DFT results

According to HSE06, a Si dangling bond (backed by three Si, a model of the Pb1 centre) with As in place of the Si near the interface of Si4O5N2 on Si(001) (1.1 Å into the Si from interface 2) (remark: one site in one model; one charge is only metastable; this method missed its lab check) has a Fermi energy relative to the Si VBM at which charge states +2 and +1 are equally stable of -0.33 eV, a Fermi energy relative to the Si VBM at which charge states +2 and 0 are equally stable of -0.60 eV and a Fermi energy relative to the Si VBM at which charge states +1 and 0 are equally stable of -0.87 eV. At the HSE06 level, interstitial H near the interface of HfSiO4 on Si(001) (6.8 Å into the amorphous HfSiO4 from interface 1, the upper (001) face of Si against HfSiO4, bonded to 1 O at charge +1, bonded to 1 Hf at charge -1) (remark: one site in one model; this method missed its lab check) shows a Fermi energy relative to the Si VBM at which charge states +1 and -1 are equally stable of 0.92 eV, an E_CBM(Si) − ε(+1/-1) of 0.20 eV, a +1/-1 trap level above the valence band edge of amorphous HfSiO4 of 3.86 eV and a CTL (+1/-1) depth below the a-HfSiO4 CBM of 2.04 eV. According to r2SCAN, S on Si's site near the interface of SiO2 on Si(001) (model 3) (3.7 Å from interface 1 on the Si side) (remark: one site in one model; the same calculation in HSE06 missed its lab check) has a Fermi energy relative to the Si VBM at which charge states +1 and 0 are equally stable of 0.48 eV. According to HSE06, a near-interface Si vacancy in HfO2/Si(001) (0.3 Å into the Si from interface 2, the lower (001) face of Si against HfO2, at a site bonded to 2 O + 2 Si) (remark: one site in one model; one charge is only metastable; includes a wider rearrangement of the stack; this method missed its lab check) has a Fermi energy relative to the Si VBM at which charge states 0 and -1 are equally stable of 1.31 eV, an E_CBM(Si) − ε(0/-1) of -0.18 eV, a 0/-1 trap level above the valence band edge of amorphous HfO2 of 4.17 eV and a CTL (0/-1) depth below the a-HfO2 CBM of 1.38 eV.